Simulation summary

GGA-PBE gives CoAgCu6 (#123) (-1% isotropic strain within the (001) plane) a maximum spin magnetic moment on a single atom of 1.385 Bohr magnetons and a strain energy of 1.575 meV atom⁻¹.
PBE+U gives Sr4TiV2O10 (#139) a maximum spin magnetic moment on a single atom of 0.980 Bohr magnetons.
GGA-PBE predicts that Cd4MnTe5 (#44) has a maximum spin magnetic moment on a single atom of 4.136 Bohr magnetons and a hole effective mass mh* harmonically averaged over directions of 0.182 m0.
revPBE gives Mn2ZrTiO6 (#146) ((0001) biaxial strain, ε∥ = +1.5%, ε⊥ = 0) a maximum spin magnetic moment on a single atom of 4.248 Bohr magnetons.
vdW-DF-C09 gives MgNiTi2O6 (#146) a maximum spin magnetic moment on a single atom of 1.500 Bohr magnetons.
LDA gives MnO (I-4m2) (+1.5% biaxial strain in the (001) plane, other dimensions held) a maximum spin magnetic moment on a single atom of 3.389 Bohr magnetons, a strain energy of 4.879 meV atom⁻¹ and a mean in-plane stress σ∥ (positive = tensile) of 4.500 GPa. As measured, unstrained MnO (Fm-3m) has an ordered moment of 5 μB (for Mn, neutron diffraction).
GGA-PBEsol predicts that MnNiZn2Te4 (#25) (-1% isotropic strain within the (001) plane) (remark: doubtful) has a maximum spin magnetic moment on a single atom of 3.900 Bohr magnetons.
PBE+U gives RbK3V2F12 (P-4m2) a maximum spin magnetic moment on a single atom of 0.980 Bohr magnetons.